BaLa3Ru in C2/m / DFT-r2SCAN / plasma frequency 2.28 eV / rms Fermi velocity 2.63 ×10⁵ m/s / resistivity times mean free path 26.8 ×10⁻¹⁶ Ω m² / lowest plasma frequency 1.94 eV / highest plasma frequency 2.59 eV / resistivity times mean free path along best axis 21.5 ×10⁻¹⁶ Ω m²
La2PdRh2 in Immm, orthorhombic / DFT-r2SCAN / plasma frequency 2.00 eV / rms Fermi velocity 3.04 ×10⁵ m/s / resistivity times mean free path 45.2 ×10⁻¹⁶ Ω m² / lowest plasma frequency 1.72 eV / highest plasma frequency 2.17 eV / resistivity times mean free path along best axis 32.3 ×10⁻¹⁶ Ω m²
LaPdAu3 in P21/m / DFT-r2SCAN / plasma frequency 3.30 eV / rms Fermi velocity 4.90 ×10⁵ m/s / resistivity times mean free path 23.5 ×10⁻¹⁶ Ω m² / lowest plasma frequency 3.09 eV / highest plasma frequency 3.47 eV / resistivity times mean free path along best axis 21.0 ×10⁻¹⁶ Ω m²
B8LiTa3 in P6/mmm, hexagonal / DFT-r2SCAN / plasma frequency 5.80 eV / rms Fermi velocity 7.65 ×10⁵ m/s / resistivity times mean free path 11.7 ×10⁻¹⁶ Ω m² / lowest plasma frequency 2.37 eV / highest plasma frequency 6.90 eV / resistivity times mean free path along best axis 8.35 ×10⁻¹⁶ Ω m²
LaNi2Si3 in I4/mmm, tetragonal / DFT-r2SCAN / plasma frequency 3.98 eV / rms Fermi velocity 4.47 ×10⁵ m/s / resistivity times mean free path 14.4 ×10⁻¹⁶ Ω m² / lowest plasma frequency 2.32 eV / highest plasma frequency 4.59 eV / resistivity times mean free path along best axis 10.9 ×10⁻¹⁶ Ω m²
InNi5Te in P4/mmm, tetragonal / DFT-r2SCAN / plasma frequency 3.53 eV / rms Fermi velocity 3.30 ×10⁵ m/s / resistivity times mean free path 14.2 ×10⁻¹⁶ Ω m² / lowest plasma frequency 3.28 eV / highest plasma frequency 3.98 eV / resistivity times mean free path along best axis 12.0 ×10⁻¹⁶ Ω m²
TaNb6Mo in Cmmm / DFT-r2SCAN / plasma frequency 6.91 eV / rms Fermi velocity 5.29 ×10⁵ m/s / resistivity times mean free path 5.88 ×10⁻¹⁶ Ω m² / lowest plasma frequency 6.09 eV / highest plasma frequency 7.92 eV / resistivity times mean free path along best axis 4.57 ×10⁻¹⁶ Ω m²
CuLa2P3Pt4 in P-4m2, tetragonal / DFT-r2SCAN / plasma frequency 3.55 eV / rms Fermi velocity 4.47 ×10⁵ m/s / resistivity times mean free path 18.7 ×10⁻¹⁶ Ω m² / lowest plasma frequency 1.98 eV / highest plasma frequency 4.11 eV / resistivity times mean free path along best axis 14.1 ×10⁻¹⁶ Ω m²
Ba5Ga2Bi in I4/mcm / DFT-r2SCAN / plasma frequency 1.74 eV / rms Fermi velocity 3.29 ×10⁵ m/s / resistivity times mean free path 56.7 ×10⁻¹⁶ Ω m² / lowest plasma frequency 1.01 eV / highest plasma frequency 2.01 eV / resistivity times mean free path along best axis 43.0 ×10⁻¹⁶ Ω m²
La2PdPt2Sn3Y in Amm2, orthorhombic / DFT-r2SCAN / plasma frequency 2.61 eV / rms Fermi velocity 4.25 ×10⁵ m/s / resistivity times mean free path 32.0 ×10⁻¹⁶ Ω m² / lowest plasma frequency 2.08 eV / highest plasma frequency 3.21 eV / resistivity times mean free path along best axis 20.6 ×10⁻¹⁶ Ω m²
HfO6ScSr2 in C2/m, monoclinic / DFT-r2SCAN / plasma frequency 1.59 eV / rms Fermi velocity 1.41 ×10⁵ m/s / resistivity times mean free path 29.2 ×10⁻¹⁶ Ω m² / lowest plasma frequency 1.50 eV / highest plasma frequency 1.69 eV / resistivity times mean free path along best axis 26.7 ×10⁻¹⁶ Ω m²
Al4BaMn in Pmma, orthorhombic / DFT-r2SCAN / plasma frequency 2.27 eV / rms Fermi velocity 3.93 ×10⁵ m/s / resistivity times mean free path 40.3 ×10⁻¹⁶ Ω m² / lowest plasma frequency 0.89 eV / highest plasma frequency 2.99 eV / resistivity times mean free path along best axis 23.5 ×10⁻¹⁶ Ω m²